Computed values

With LAK with a full core hole on r2SCAN geometries, we obtain for an O atom (neighbours Ga at 1.80 Å (which has 4 O), Zn at 1.93 Å (5 O), In at 2.10 Å (6 O)) in melt-quenched amorphous InGaZnO$_{4}$ (quench rate 270 K/ps) (quenched structure 2, no defects, broadening of 1 eV, energy axis shifted so the ZnO peak matches experiment) (remark: not checked against measurements; a learned potential made the glass) an O K-edge absorption cross section at the 1st of 2 peaks of 1.02 Mb and a peak absorption cross section at the oxygen K edge (2nd peak out of 2) of 0.50 Mb.
With HSE06 hybrid DFT, we obtain for V_O with added N near the a-HfO$_{2}$/a-InGa$_{3}$Zn$_{2}$O$_{8}$ interface (d$_{int}$ = 0.7 Å (in a-InGa$_{3}$Zn$_{2}$O$_{8}$, from interface #1)) (remark: one site in one model; a nearby site is lower; a lower state of another sort isn't counted; a lower structure may be missing; not checked against measurements) a N binding energy with E$_{F}$ at the conduction band edge of a-InGa$_{3}$Zn$_{2}$O$_{8}$ (free-atom reference, positive = bound) of 3.53 eV.
Calculations on the reaction O-H* + Hf(NMe2)4 → O-Hf(NMe2)3* + HNMe2 (Hf(NMe2)4 = tetrakis(dimethylamido)hafnium) at a full inhibitor layer of bis(dimethylamino)dimethylsilane (bound by SiMe2(NMe2)2 + H* → SiC4H12N* + C2H7N; 2.3 per nm²), less one molecule per cell, on m-ZrO$_{2}$($\bar{1}$11) hydroxylated with 4.5 bridging OH nm⁻² (in-plane cell area 1.33 nm², pressure of the gas 10 Pa) with transition-state theory on optB88-vdW//r2SCAN+rVV10 (remark: not checked against measurements; with estimated vibrations) yield an activation energy of the reaction from the adsorbed state, from the local Arrhenius slope at 250 °C of 0.50 eV, a common logarithm of the forward reaction rate coefficient (per second, from the adsorbed state) at 250 °C of 8.3, a log10 of the back-reaction rate constant in s⁻¹ at 250 °C of 8.8 and a log10 of the reaction probability per surface collision at 250 °C of 0.0.
Calculations on the elementary step *AlO → *Al + *O on W(110) with optB88-vdW//rev-vdW-DF2 (remark: this method puts whole depositions too far uphill) yield a reaction energy at infinite separation of the adsorbed species of -0.39 eV.
With RPBE on rescaled r2SCAN geometries, we obtain for the defect pair formed by two off-centre C-on-Ni substitutionals in nickel monoaluminide in Pm$\bar{3}$m (CsCl-type host, 108 lattice sites per supercell, C atoms separated by 2.97 Å and their sites by 4.05 Å, 2 host atoms adjacent to both, each C surrounded by 1 Ni and 4 Al) (remark: not checked against measurements; the lone C has another site of nearly the same energy; may include binding to the vacancy beside C) an E$_{bind}$ (> 0 attractive, < 0 repulsive) of 0.195 eV.
With HSE06 on r2SCAN geometries, we obtain for 1/2[1$\bar{1}$0](111) slip in gallium(III) phosphide in F$\bar{4}$3m (shuffle-type slip plane) (remark: not checked against measurements) an unstable SFE with out-of-plane relaxation only of 1580 mJ/m².
With DFT-LDA, we obtain for antipolar o-HfO$_{2}$ (Pbca) doped with 3.12 cat.% La and with F on 1.56% of the anion sites (fully relaxed, single Hf$_{31}$LaO$_{63}$F SQS) (remark: not checked against measurements) an energy above the polar orthorhombic phase (Pca2_1) of -17.6 meV per formula unit.
With ωB97M-V//ωB97X-D3(BJ), we obtain for the gas-phase dissociation MoCl4(OiPr)⁻ → MoCl4⁻ + OiPr (remark: not checked against measurements) a dissociation energy at 0 K of 3.14 eV.
With optB88-vdW//r2SCAN+rVV10, we obtain for the reaction SiMe3(NEt2) → C7H18NSi* + H* (by C-H scission; SiMe3(NEt2) = (diethylamino)trimethylsilane) on clean (0001) surface of ruthenium (1.01 nm² of surface per supercell) (remark: r2SCAN+rVV10 missed its lab check on barriers) an activation energy E$_{a}$ referenced to the adsorbed state of 0.56 eV and a ΔE$_{TS}$ (vs. separated reactants) of -0.49 eV.
Calculations on the reaction GeH3* → GeH2* + H* (decomposition of an adsorbed fragment; the group's H moves to a surface Si atom that is two bonds from its site, and its Ge atom bonds to a surface Si atom that is bonded to its site) at the two atoms of one dimer (Si-GeH3 and Si-H) on otherwise clean silicon(001)-2×1, strained by −3.0% in-plane (slab model with a 2.22 nm² lateral cell) with transition-state theory on r2SCAN+rVV10 (remark: this method missed its lab check on barriers; a bare dimer is flat rather than buckled in some state; a state with two lone dangling bonds may have a lower, spin-polarized form) yield a log10 of the rate coefficient for crossing the barrier, in s⁻¹, at 400 °C of 8.0, a log10 of the rate coefficient for crossing the barrier, in s⁻¹, at 600 °C of 9.1, a log10 of the rate coefficient for crossing the barrier, in s⁻¹, at 800 °C of 9.8 and a log10 of the rate coefficient for crossing the barrier, in s⁻¹, at 1000 °C of 10.3.
Calculations on W on C's site in C in Fd-3m (neutral, 2 unpaired electrons) with r2SCAN + T-matrix and Boltzmann transport (remark: this method missed its lab check; leaves out scattering by the defect's spin or reorientation) yield a phonon thermal conductivity at 300 K and a defect density of 1 × 10¹⁷ cm⁻³ of 2320 W m⁻¹ K⁻¹, a κ$_{lat}$(300 K) at a defect concentration of 1×10¹⁸ cm⁻³ of 2150 W m⁻¹ K⁻¹, a κ$_{lat}$(300 K) at a defect concentration of 1×10¹⁹ cm⁻³ of 1370 W m⁻¹ K⁻¹ and a phonon thermal conductivity at 300 K and a defect density of 1 × 10²⁰ cm⁻³ of 398 W m⁻¹ K⁻¹.
With PBEsol ΔSCF on r2SCAN+rVV10 geometries, we obtain for an O atom (bonded to N, and to Ti of the surface) of intact adsorbed N2O on bare, unpassivated (100) TiN (coverage 0.86 × 10¹⁴ cm⁻²) (remark: its lab check passed, but had no case like this; at best metastable, as a reacted form is lower) an O 1s binding energy (referenced to the Fermi level, calibrated to one measured line) of 531.57 eV.
Calculations on Nb substituting for Si in 3C-carborundum (best-case growth conditions for incorporation, μ_Nb = -1.28 eV and μ_Si = -0.59 eV with the elemental standard states as zero) with r2SCAN with HSE06 band edges + a polaron self-interaction correction (remark: not checked against measurements) yield a ΔE$_{f}$(q = 0) with the Fermi energy at the VBM of 3.83 eV.
Calculations on polar orthorhombic ZrO$_{2}$ (space group 29) with cation-site Zn at 3.12% and compensating O vacancies on 1.56% of the O sublattice (zero pressure, single Zr$_{31}$ZnO$_{63}$ SQS realization, uniform (no nucleation or domain walls) switching through the tetragonal phase) with r2SCAN+rVV10 (remark: not checked against measurements) yield a ferroelectric switching barrier of 29.0 meV per formula unit, an end-point energy difference of the switching path (final minus initial) at fixed dopant arrangement of 7.9 meV per formula unit and a P$_{s}$ along c (ΔP/2) of 49.0 μC/cm².
Calculations on butanal adsorbed on AlN(0001), with NH2 on three in four of the top Al atoms and NH3 on the rest (1.00 nm² cell) with transition-state theory on ωB97M-V//r2SCAN+rVV10 (remark: not checked against measurements; a lower, reacted state exists; the polar slab has an unscreened field) yield an activation energy for molecular desorption from the Arrhenius equation at 250 °C of 0.44 eV, a log10 of the rate coefficient for molecular desorption in s⁻¹ at 150 °C of 11.2, a log10 of the rate coefficient for molecular desorption in s⁻¹ at 250 °C of 12.2 and a log10 of the rate coefficient for molecular desorption in s⁻¹ at 350 °C of 12.9.
Calculations on the reaction O-H* + MoOF4 → O-MoOF3* + HF on amorphous WO3 with 4.1 OH per nm² (a model of tungsten's native oxide) (1.46 nm² cell) with ωB97M-V//r2SCAN+rVV10 (remark: r2SCAN+rVV10 missed its lab check on barriers; an unconfirmed saddle; one patch of a glass that a learned potential made) yield an activation energy E$_{a}$ referenced to the adsorbed state of 0.53 eV and a ΔE$_{TS}$ (vs. separated reactants) of -0.51 eV.